We ran r²SCAN+rVV10 on the Cu3Au(111)/C49-type TiSi2(010) interface and found that its ideal work of separation (W_sep) is 2.70 J m-2, its work of adhesion (limited to the metal's work of cohesion) is 2.70 J m-2, its equilibrium wetting angle θeq is 49 ° and its interfacial spacing d is 1.83 Å.

When CoSi(100) on a LaCd(100) substrate is calculated with r²SCAN+rVV10, the separation work is 3.06 J m-2, the shortest nearest-neighbor distance across the interface is 2.60 Å and the contact potential difference (CPD) is 1.76 eV.

We ran r²SCAN+rVV10 on Ir3Si(001) on a SrTiN2(001) substrate (remark: this method failed a lab check: work of separation) and found that its separation work is 2.19 J m-2.

When Mo2C(010) on a MgTiO3(10-14) substrate is calculated with r²SCAN+rVV10 (remark: this method failed a lab check: work of separation), the separation work is 1.75 J m-2.

When AlGaAs2(112) [zincblende (110)] on a Ge(110) substrate, lattice match 2 is calculated with r²SCAN+rVV10, the separation work is 2.11 J m-2, the distance between the closest film and substrate atoms is 2.44 Å and the dipole-induced energy shift at the interface is -0.22 eV.

We ran r²SCAN+rVV10 on ZrIr3(110) on a Gd2O3(110) substrate (remark: this method failed a lab check: work of separation) and found that its separation work is 2.41 J m-2.

When P-3m1 PdTe2(0001) on I4/mcm CuAl2(110) is calculated with r²SCAN+rVV10, the separation work is 1.14 J m-2, the shortest nearest-neighbor distance across the interface is 2.64 Å and the contact potential difference (CPD) is 0.48 eV.

We ran r²SCAN+rVV10 on NbAs2(001) on an orthorhombic SrZrO3(001) substrate (remark: this method failed a lab check: work of separation) and found that its separation work is 1.97 J m-2.

When AlB2-type YSi2(10-10) on a WSi2(001) substrate is calculated with r²SCAN+rVV10, the separation work is 2.35 J m-2, the shortest nearest-neighbor distance across the interface is 2.25 Å and the contact potential difference (CPD) is -0.06 eV.

We ran r²SCAN+rVV10 on CuSe2(010) on a LuS(100) substrate and found that its separation work is 2.77 J m-2, its shortest nearest-neighbor distance across the interface is 2.61 Å and its contact potential difference (CPD) is 2.87 eV.

When MnGa(101) on a CuAl2(110) substrate is calculated with r²SCAN+rVV10, the separation work is 2.31 J m-2, the shortest nearest-neighbor distance across the interface is 2.54 Å and the contact potential difference (CPD) is 0.07 eV.

When the La(111)/Al-terminated Ti3AlC2(0001) interface is calculated with r²SCAN+rVV10, the ideal work of separation (W_sep) is 2.42 J m-2, the work of adhesion (limited to the metal's work of cohesion) is 1.70 J m-2, the equilibrium wetting angle θeq is 0 ° and the interfacial spacing d is 2.50 Å.

When Cu(100) on a WSi2(001) substrate is calculated with r²SCAN+rVV10, the separation work is 3.37 J m-2, the shortest nearest-neighbor distance across the interface is 2.22 Å and the contact potential difference (CPD) is 0.06 eV.

We ran r²SCAN+rVV10 on AlAs(110) on an Ag2GeS3(100) substrate and found that its separation work is 0.54 J m-2, its shortest nearest-neighbor distance across the interface is 2.29 Å and its dipole-induced potential shift at the interface is 0.12 eV.

When SnSb2Te4(0001) on an AlP(110) substrate is calculated with r²SCAN+rVV10, the separation work is 0.33 J m-2, the shortest nearest-neighbor distance across the interface is 2.89 Å and the dipole-induced potential shift at the interface is -0.62 eV.

When V3Sb(100) on a KAlF4(001) substrate is calculated with r²SCAN+rVV10 (remark: this method failed a lab check: work of separation), the separation work is 0.50 J m-2.

We ran r²SCAN+rVV10 on I41/amd Mo2N(001) on P63/mmc MnSb(10-10) and found that its separation work is 1.85 J m-2, its shortest nearest-neighbor distance across the interface is 2.66 Å and its contact potential difference (CPD) is -0.72 eV.

We ran r²SCAN+rVV10 on TaN(10-11) [P-6m2] on a MoO3(100) substrate (remark: this method failed a lab check: work of separation) and found that its separation work is 3.82 J m-2.

When the NiAl(110)/Ti-terminated CaTiO3(010) interface is calculated with r²SCAN+rVV10 (remark: this method failed a lab check: a work of adhesion's change between two substrates), the ideal work of separation (W_sep) is 1.22 J m-2, the work of adhesion (limited to the metal's work of cohesion) is 1.22 J m-2 and the equilibrium wetting angle θeq is 113 °.

We ran r²SCAN+rVV10 on the Mg(0001)/MgF2(101) interface (remark: this method failed a lab check: a work of adhesion's change between two substrates) and found that its ideal work of separation (W_sep) is 0.54 J m-2, its work of adhesion (limited to the metal's work of cohesion) is 0.54 J m-2 and its equilibrium wetting angle θeq is 101 °.

When Pm-3m KMgF3(110) on P6/mmm Li3N(10-10) is calculated with r²SCAN+rVV10, the separation work is 0.41 J m-2, the shortest nearest-neighbor distance across the interface is 1.89 Å and the dipole-induced potential shift at the interface is -0.07 eV.

We ran r²SCAN+rVV10 on Cs2PbCl6(111) on a GaGeTe(0001) substrate and found that its separation work is 0.22 J m-2, its shortest nearest-neighbor distance across the interface is 3.80 Å and its dipole-induced potential shift at the interface is 0.71 eV.

We ran r²SCAN+rVV10 on cubic CdS(110) on a Rb2O(111) substrate and found that its separation work is 0.32 J m-2, its shortest nearest-neighbor distance across the interface is 3.32 Å and its dipole-induced potential shift at the interface is 2.63 eV.

When Cr(110) on Ga2O3(010) (β-gallia structure) is calculated with r²SCAN+rVV10 (remark: the interface didn't stay intact; this method failed a lab check: a work of adhesion's change between two substrates), the ideal work of separation (W_sep) is 3.18 J m-2, the work of adhesion (limited to the metal's work of cohesion) is 3.18 J m-2 and the equilibrium wetting angle θeq is 89 °.